{"compound": "monoclinic Ga2SeSTe", "space_group": "Cc", "system": "+4.5% shear strain between [010] and [001]", "method": "DFT-LDA", "calculated energy band gap [eV]": 1.62}
{"compound": "orthorhombic Lu2Cu2SrPbS6", "space_group": "Amm2", "system": "+1.5% uniaxial strain along [100]", "method": "r2SCAN+SOC", "electron effective mass m* [mₑ]": 1.24}
{"compound": "orthorhombic ordered MnAl0.5Ga0.5Ge", "space_group": "Imma", "system": "spins ferromagnetic", "method": "AM05", "remark": "doubtful: it includes the strain energy of another functional's geometry", "ΔHf [eV/atom]": -0.19}
{"compound": "orthorhombic ordered Sr0.5Ca0.5IrIn4", "space_group": "Pmm2", "method": "DFT (PBEsol)", "electronic DOS in a window of about ±0.4 eV centered on the Fermi energy [states/eV per atom]": 0.281}
{"compound": "Ca2Co3Cd", "space_group": "R-3m", "method": "DFT (PBEsol)", "bulk modulus B0 [GPa]": 85}
{"compound": "monoclinic P2SSe2", "space_group": "C2/m", "system": "at 0.5 GPa", "method": "DFT-LDA", "remark": "doubtful: the gap is so narrow that the bands may be crossed or inverted", "calculated energy band gap [eV]": 0.10}
{"compound": "tetragonal Zr4TaC5", "space_group": "I4/m", "method": "hybrid DFT (HSE06)", "electronic DOS in a window of about ±0.2 eV centered on the Fermi energy [states/eV per atom]": 0.148}
{"compound": "orthorhombic SnNi2AuIn2", "space_group": "Cmmm", "method": "PET-OMat-S (machine-learned potential)", "average volume per atom [Å3/atom]": 19.3}
{"compound": "SrCuIn3", "space_group": "I4mm", "method": "HSEsol", "electronic DOS in a window of about ±0.2 eV centered on the Fermi energy [states/eV per atom]": 0.340}
{"compound": "monoclinic C8H18N2O4", "space_group": "C2/m", "system": "at 3 GPa", "method": "rVV10", "wavenumber of the lowest-lying optical phonon at the Brillouin zone centre (negative if imaginary) [cm-1]": -98.12}
{"compound": "rhombohedral ordered Mg0.5Zn0.5HfPt2", "space_group": "R-3m", "system": "+2.4% uniaxial strain along [0001], other dimensions held", "method": "DFT (r2SCAN)", "electronic DOS in a window of about ±0.2 eV centered on the Fermi energy [states/eV per atom]": 0.470, "ΔE vs. the undeformed cell [meV per atom]": 6.925, "uniaxial stress σ (positive in tension) [GPa]": 5.210}
{"compound": "orthorhombic KNa2Bi", "space_group": "Pmmn", "method": "PET-MAD-S 1.6 (machine-learned potential)", "ΔHf [eV/atom]": -0.51}
{"compound": "hexagonal Cu3Al", "space_group": "P63/mmc", "system": "-1.5% biaxial strain in the (10-10) plane", "method": "DFT (r2SCAN)", "average volume per atom [Å3/atom]": 11.9}
{"compound": "wurtzite indium antimonide", "measured": "InSb (F-43m): shear modulus 23 GPa (isotropic average); InSb (zincblende, F-43m): Young's modulus 61.9 GPa (isotropic polycrystal average)", "method": "PET-OMat-S+D3(BJ) (machine-learned potential)", "Voigt–Reuss–Hill shear modulus [GPa]": 16.69, "Young's modulus (Voigt–Reuss–Hill average) [GPa]": 43.62, "stiffness matrix element C11 [GPa]": 61.39, "stiffness matrix element C12 [GPa]": 31.42, "stiffness matrix element C13 [GPa]": 18.25, "stiffness matrix element C33 [GPa]": 80.81}
{"compound": "Pt5NiSb", "space_group": "P4/mmm", "method": "vdW-DF", "electronic DOS in a window of about ±0.4 eV centered on the Fermi energy [states/eV per atom]": 1.037, "largest atomic spin magnetic moment [μ_B]": 0.633}
{"compound": "CaMgV2O7", "space_group": "C2", "method": "hybrid DFT (HSE06)", "calculated direct band gap [eV]": 4.888, "Voigt–Reuss–Hill shear modulus [GPa]": 26.04, "Young's modulus (Voigt–Reuss–Hill average) [GPa]": 71.03, "polycrystalline Poisson's ratio ν (Hill average)": 0.364, "polycrystalline P-wave velocity [km/s]": 6.194, "polycrystalline transverse sound velocity [km/s]": 2.867}
{"compound": "Sr4MgS5", "space_group": "I4/mmm", "method": "DFT (PBEsol)", "electron effective mass m* [mₑ]": 0.43}
{"compound": "rhombohedral K5HF4", "space_group": "R-3m", "method": "hybrid DFT (HSE06)", "calculated direct band gap [eV]": 5.803}
{"compound": "ScIrCoSi", "space_group": "F-43m", "method": "PET-OMat-S (machine-learned potential)", "average volume per atom [Å3/atom]": 13.9}
{"compound": "triclinic N2S7", "space_group": "P-1", "method": "PBE0", "calculated direct band gap [eV]": 3.771}
{"compound": "rock-salt BaO", "space_group": "Fm-3m", "measured": "band gap 4.2 eV (single crystal)", "method": "hybrid DFT (HSE06)", "calculated energy band gap [eV]": 3.33}
{"compound": "Mg6Rh2Pt", "space_group": "P-3m1", "system": "+1% biaxial strain in the (0001) plane", "method": "DFT (PBEsol)", "optical reflectivity at a wavelength of 589 nm [%]": 54.01, "real part of the complex refractive index at 589 nm": 2.438, "k at 589 nm": 3.063, "real part of the complex refractive index at 193 nm": 0.940, "k at 193 nm": 1.529}
{"compound": "tetragonal Ca3Sc2O6", "space_group": "I4/mmm", "method": "DFT (PBEsol)", "average volume per atom [Å3/atom]": 13.6}
{"compound": "triclinic ordered ZnSnAs0.5PSb0.5", "space_group": "P1", "method": "PET-MAD-S 1.6 (machine-learned potential)", "bulk modulus B0 [GPa]": 59}
{"compound": "HfZrIr2Co2In2", "space_group": "P-4m2", "method": "DFT (PBEsol)", "stiffness matrix element C13 [GPa]": 160.4, "stiffness matrix element C33 [GPa]": 247.4, "stiffness matrix element C44 [GPa]": 99.15, "largest atomic spin magnetic moment [μ_B]": 0.987, "polycrystalline Poisson's ratio ν (Hill average)": 0.333, "polycrystalline P-wave velocity [km/s]": 4.681}
{"compound": "LuCu5", "space_group": "P6/mmm", "method": "DFT (r2SCAN)", "electronic DOS in a window of about ±0.2 eV centered on the Fermi energy [states/eV per atom]": 0.481}
{"compound": "Ti3InO", "space_group": "Cmcm", "method": "DFT-LDA", "electronic DOS in a window of about ±0.2 eV centered on the Fermi energy [states/eV per atom]": 0.626}
{"compound": "monoclinic SnAsS3", "space_group": "C2/m", "method": "r2SCAN+rVV10", "calculated direct band gap [eV]": 1.708}
{"compound": "orthorhombic W2Mo2CrC5", "space_group": "Amm2", "system": "-4.5% biaxial strain in the (001) plane", "method": "PET-OMat-S (machine-learned potential)", "average volume per atom [Å3/atom]": 9.4}
{"compound": "trigonal CoNi3SiGe", "space_group": "P3m1", "method": "DFT-LDA", "electronic DOS in a window of about ±0.2 eV centered on the Fermi energy [states/eV per atom]": 0.571}
{"compound": "tetragonal NaClF", "space_group": "I4/mmm", "method": "r2SCAN-L", "electron effective mass m* [mₑ]": 1.15}
{"compound": "trigonal Eu2SiN2O2", "space_group": "P-3m1", "method": "SevenNet-0 (machine-learned potential)", "average volume per atom [Å3/atom]": 16.6}